HfO2 (polar orthorhombic Pca2₁) doped with La on 6.25% of the cation sublattice and charge-balanced by vacancies on 1.56% of O sites, (111) film, +3% biaxial strain, Hf30La2O63 SQS cell, homogeneous polarization switching via the tetragonal phase
functional: r2SCAN+rVV10
remark: the tetragonal structure is no minimum here, so the path may pass by others
mean displacement of the anion sublattice relative to the cation sublattice: 0.432 Å
average effective charge carried by an anion during switching: -1.90 e

bare α-Al2O3(1-102), intact adsorbed HfCl4, coverage 0.82 per nm²
functional: r2SCAN on r2SCAN+rVV10 geometries
adsorbate-induced vacuum level shift relative to the adsorbate-free surface: 1.00 eV

m-ZrO2, Ag on the Zr site, charge -2, spin 1/2, about C1 symmetry, nucleus: Zr with 7 O at 1.97 to 2.28 Å, 3.84 Å from the atom with the most spin
functional: r2SCAN on HSE06 geometries
remark: hardly checked against measurements for such a metal; the isotropic part lacks core polarization; in a test radical the isotropic part was over 25% off the all-electron value
Zr-91 spin-dipolar hyperfine constant A_dip (A∥ = A_iso + 2A_dip): -1.28 MHz

bare rutile SnO2(110), ordered monolayer of the carboxylic acid C12H25NO2 (R-COOH → RCOO* + H*, R = 11-aminoundecyl, H* on a surface anion)
functional: rev-vdW-DF2
remark: not checked against measurements; sensitive to the slab's thickness; a small difference, which magnifies errors
reaction energy ΔE_r per molecule inserted into the monolayer (from 2.33 to 3.11 molecules/nm², negative if downhill): -2.7 eV

fluorine interstitial (F_i) in a-In-Ga-Zn-O with In:Ga:Zn = 1:3:6, mean value over the sites
functional: DD-PBE0 + transition-state theory with r2SCAN prefactors
remark: a learned potential made the glass; not checked against measurements; a lower hop is often missed; one hop doesn't show how mobile it is; leaves out hops that are too fast for the theory, which lowers the mean
log10 of the F hopping rate in s⁻¹ over the lowest barrier, charge state -1, at 100 °C: 1.0
log10 of the F hopping rate in s⁻¹ over the lowest barrier, charge state -1, at 250 °C: 4.5
log10 of the F hopping rate in s⁻¹ over the lowest barrier, charge state -1, at 400 °C: 6.4

one Mn interstitial in porous carbon-doped oxide (SiCOH) with a methyl-to-Si ratio of 2/3, E_F at midgap
functional: r²SCAN
remark: not checked against measurements; the glass is a bond-switching model; a higher charge may be more stable; no lower charge was tried
most stable charge state: 0.00 e

gaseous Zr(NEtMe), name: (ethylmethylamido)zirconium
functional: binary-encounter-Bethe (BEB) theory on G0W0 levels//ωB97X-D3(BJ)
remark: not checked against measurements; a ground state's spin is unsure
total EI cross section (50 eV): 18.7 Å²
total EI cross section (70 eV): 18.8 Å²
total EI cross section (100 eV): 17.7 Å²
total EI cross section (200 eV): 13.5 Å²
total EI cross section (500 eV): 7.71 Å²
total EI cross section (1000 eV): 4.63 Å²

2H-MoS2 (#194), P–vacancy defect pair (P_S–V_Mo), 2H polytype, at the measured lattice, charge -3, C1 but nearly Cs symmetry, local vibrational mode: the highest of 2, mainly a stretch of S-P
functional: RPBE
remark: the structure may be metastable in r2SCAN
harmonic wavenumber ν̃: 508 cm-1

cubic ordered Ga0.25Al0.75P (#215), Cr on the Ga site, ordered phase of the alloy
functional: r²SCAN
nearest-neighbour Cr–P distance, charge state -2: 2.43 Å
magnitude of the Cr displacement from its lattice site for defect charge -2: 0.01 Å

reaction Al(CH3)3* → Al(CH3)2* + CH3* on Al-terminated γ-TiAl(110) precovered with 6.6 I per nm², surface cell area 1.37 nm²
functional: RPBE//rev-vdW-DF2
remark: the surface itself rearranges; the saddle has no imaginary mode on a rigid slab; the layer rearranges into a higher form than its reference, and a lower one may exist; may include a further rebuilding of the surface; getting through the layer probably has a higher barrier; the reactant is unbound in this method, so this means little
activation barrier relative to the adsorbed reactant: 3.06 eV

gaseous HfF4(py), name: tetrafluoro(pyridine)hafnium
functional: G0W0@ωB97X-D3(BJ)//ωB97X-D3(BJ)
remark: not checked against measurements
binding energy of occupied level 13 counted down from the HOMO, degenerate levels counted once: 17.2 eV
binding energy of occupied level 14 counted down from the HOMO, degenerate levels counted once: 17.3 eV
binding energy of occupied level 15 counted down from the HOMO, degenerate levels counted once: 18.9 eV
binding energy of occupied level 16 counted down from the HOMO, degenerate levels counted once: 21.7 eV
binding energy of occupied level 17 counted down from the HOMO, degenerate levels counted once: 25.3 eV
binding energy of occupied level 18 counted down from the HOMO, degenerate levels counted once: 26.3 eV

an O vacancy holding one H in amorphous In-Ga-Zn oxide (In:Ga:Zn = 5:1:6), mean over sites
functional: r2SCAN + transition-state theory
remark: a learned potential made the glass; not checked against measurements; in r2SCAN it would probably ionise first at some sites
order of magnitude (log10) of the per-second rate of the lowest-barrier hop from H on metal to hydroxyl at 100 °C, charge +1: 0.1

clean Cu(100) single-crystal surface, ordered monolayer of the amine C10H6F17N (R-NH2 → RNH2*, R = 1H,1H,2H,2H-perfluorodecyl), 1-molecule cell, 3.16 molecules/nm²
functional: rev-vdW-DF2
remark: this kind of calculation missed its lab check
SAM thickness (uncoated surface's top atom to molecules' top atom, H atoms excluded): 12.4 Å

beta-Ga2O3 (#12), C on the O site, charge -1, spin 1/2, on the O site with 3 Ga at a mean 1.87 Å, about Cs symmetry, nucleus: Ga with 6 O at 1.94 to 2.12 Å, 3.43 Å from the atom with the most spin
functional: r2SCAN on HSE06 geometries
e²qQ/h for ⁶⁹Ga: 13.2 MHz
∫(ρ↑ − ρ↓) dV over the atom's Voronoi cell: 0.000 electrons

Zn2SnO4 (P4122) with Mo on 25% of the Sn sites (3.1×10²¹ cm⁻³), periodic array of neutral dopants, at the undoped r2SCAN lattice, no spin-orbit coupling
functional: HSE06 on r2SCAN geometries
remark: not checked against measurements; one dopant per cell can't show mixed charge states
free carriers per dopant in the host bands: 0.00

SiGe:Mn (F-43m, [Mn] = 1.5×10²¹ cm⁻³, 6.25% of the Si sublattice), ordered alloy, neutral dopants in a periodic supercell, undoped r2SCAN lattice parameters, without SOC
functional: LAK on r2SCAN geometries
remark: not checked against measurements; its carriers are neither clearly free nor bound; the valence band edge is ill-defined
computed mean energy of the majority-spin in-gap impurity band above the valence band maximum: 0.40 eV
computed low-energy edge of the spin-majority impurity band (IB) in the forbidden gap, measured from the VB top: 0.12 eV
computed upper edge of the majority-spin impurity band in the gap, measured from the valence band maximum: 0.89 eV
electron occupancy of the in-gap impurity band in the majority-spin channel: 9 %
proportion of the impurity-induced majority-spin gap states residing on manganese: 23 %
contribution of the atoms neighboring Mn to the majority-spin in-gap impurity band: 35 %